KLa2CuTeS3 in Cmcm, element: K by PBEsol => PBEsol frequency of the softest mode among q = 0 optical phonons and cell-doubling phonons 21 1/cm